Calculated properties

[scalar-relativistic r2SCAN] Li + Mn system (two neutral atoms in free space), lowest electronic state found, head-on collision, by centre-of-mass energy (remark: not checked against measurements): distance of closest approach at 1000 eV = 0.2584 Å, distance of closest approach at 3000 eV = 0.1468 Å
[PBEsol ΔSCF on r2SCAN+rVV10 geometries] silicon (100) surface (2×1) whose dimers each carry one hydrogen atom and one OH group, with all the groups on the same side of the row, C atom (in C9H24HfN3; bonded to 3 H and C; one of 3 alike) of the adsorbed product of the step O-H* + Hf(NEtMe)4 → O-Hf(NEtMe)3* + HNEtMe, coverage 0.85 per nm² (remark: its lab check passed, but had no case like this; the product may have lower forms): C 1s core-level binding energy (CLBE, from the surface's pre-adsorption vacuum level, aligned to one measured peak) = 289.33 eV
[RPBE] an O vacancy near the interface of amorphous Al2O3 on amorphous SiO2, 0.6 Å into the amorphous Al2O3 from interface 1, total charge 0, reaction: the O vacancy + H2 → 2 H on its cations (remark: one path at one site in one model; not checked against measurements): activation barrier in the forward direction = 0.58 eV, reverse reaction barrier = 1.68 eV, reaction energy ΔEr (EFS − EIS) = -1.10 eV
[r²SCAN] amorphous In-Ga-Zn oxide (In:Ga:Zn = 2:2:1), O atom (neighbours Ga at 1.78 Å (which has 4 O), Zn at 2.00 Å (5 O), In at 2.08 Å (6 O); 3.02 Å from the defect) at interstitial H (charge -1; as H on metal; nearest metals Ga at 1.6 Å, Ga at 2.4 Å, Zn at 2.5 Å, Zn at 3.0 Å and In at 3.5 Å) (remark: such values missed their lab check; a learned potential made the glass; usually not the lowest form at this charge; includes a lasting rearrangement of the glass; the sign means little, as η is near 1): ¹⁷O QCC (C_Q) = -3.96 MHz, ηQ = 0.98
[r2SCAN with HSE06 band edges] beta-Si3N4 (P63/m), Mg interstitial defect (remark: a lower state may be missing; a further charge may be stable): highest stable charge state = 2 e, lowest value of q among the stable charge states = 0.00 e
[rev-vdW-DF2//r2SCAN+rVV10] Zr(NMe2)4 adsorbed on dried amorphous SiO2, with strained, exposed Si and 1.4 free OH per nm², coverage 0.69 per nm², intact (remark: the same calculation in r2SCAN+rVV10 missed its lab check; one small patch, and a learned potential made the glass; the surface is metastable, as it has a lower form): E_ads (negative for stable adsorption) = -3.54 eV
[optB88-vdW//r2SCAN+rVV10] bare Ru(0001), reaction HfCp2Cl2 → Hf(C5H5)2Cl* + Cl* (HfCp2Cl2 = dichlorobis(cyclopentadienyl)hafnium) at a full inhibitor layer of acetylacetone (enol) (bound by Hacac → C5H7O2* + ½ H2; 2.5 per nm²), 1.57 nm² cell (remark: not checked against measurements; from a constrained structure, not a true saddle; the inhibitors move aside, over an unknown barrier; the top may be a constrained point on the way into the layer): apparent activation energy relative to the separated reactants = -0.25 eV, reaction barrier from the adsorbed state = 0.87 eV, change in transition-state energy due to the inhibitor (inhibited − uninhibited, most favorable site on each) = 1.28 eV
[PBE0-D3(BJ)//ωB97X-D3(BJ)] gaseous CHFClI, name: chlorofluoroiodomethane: ionization energy without geometry relaxation = 9.87 eV, AIE = 9.73 eV
[r2SCAN molecular dynamics] pristine platinum (111) surface, one impact of a neutral 6.8 eV Xe atom, incident at 45° from the normal, on a line that passes 0.92 Å from Pt at the top and 1.05 Å from Pt at the top, slab at 0 K, depths below the host's highest atom, negative above it (remark: one trajectory, not a mean): kinetic energy of the projectile at t = 1.3 fs = 6.85 eV, kinetic energy of the projectile at t = 24 fs = 6.89 eV, kinetic energy of the projectile at t = 44.4 fs = 6.92 eV, kinetic energy of the projectile at t = 64.9 fs = 6.83 eV, kinetic energy of the projectile at t = 85.6 fs = 6.44 eV, kinetic energy of the projectile at t = 107.4 fs = 4.83 eV
[r2SCAN+rVV10] initially bare Rh(111), after adsorbing 8.0 H per nm², 0.75 nm² cell (remark: its electronic state is in doubt; r2SCAN+rVV10's magnetism here may be an artefact): number of broken back bonds per cell = 0.0
[r2SCAN-D4//ωB97X-D3(BJ)] gas-phase dissociative electron attachment e⁻ + P(OMe)3 → P(OMe)2⁻ + OCH3 (remark: not checked against measurements): Eth (thermochemical, 0 K) = 3.19 eV
[HSE06 on r2SCAN+rVV10 geometries] w-Ga0.75Sc0.25N:Lu with Lu at 8.33% of cation sites, stress-free, one quasi-random Ga32Sc12Lu4N48 cell, lowest unconstrained path found for polarization reversal in 48 formula units (remark: not checked against measurements): polarization reversal barrier = 75.5 meV per formula unit
[GGA-PBEsol] Ga/Ta-codoped Hf0.5Zr0.5O2 in the antipolar Pbca phase, 6.25 cation% Ga and 6.25 cation% Ta, stress-free, one quasi-random Hf14Zr14Ga2Ta2O64 cell (remark: not checked against measurements): short lattice constant of the pseudocubic cell = 4.982 Å, middle pseudocubic lattice parameter = 5.040 Å, length of the longest pseudocubic cell edge = 5.209 Å
[r²SCAN] wurtzite Al0.75Sc0.25N with Zr on 6.25% of the cation sites and compensating vacancies on 2.08% of the cation sites, (0001) film at 0% biaxial strain, one quasi-random Al32Sc12Zr3N48 cell (remark: the same calculation in r2SCAN+rVV10 missed its lab check): ordinary component of the high-frequency dielectric tensor, E ⊥ c = 5.02, optical dielectric constant along the c-axis = 5.30
[r2SCAN+rVV10] tetragonal (P42/nmc) Hf0.5Zr0.5O2 with La on 6.25% of the cation sites and compensating vacancies on 1.56% of the O sites, clamped to the polar phase's (001) plane at -2% biaxial strain, in its own lowest orientation, one quasi-random Hf15Zr15La2O63 cell (remark: this method missed its lab check): energy relative to the polar orthorhombic Pca2_1 film = 18.8 meV per formula unit
[scalar-relativistic r2SCAN] C + Al system (two neutral atoms in free space), lowest electronic state found: ε_HOMO(R = 0.7 Å) = -6.74 eV, ε_HOMO(R = 0.8 Å) = -6.72 eV, ε_HOMO(R = 0.9 Å) = -6.77 eV, ε_HOMO(R = 1 Å) = -6.89 eV, ε_HOMO(R = 1.1 Å) = -6.47 eV, ε_HOMO(R = 1.2 Å) = -6.00 eV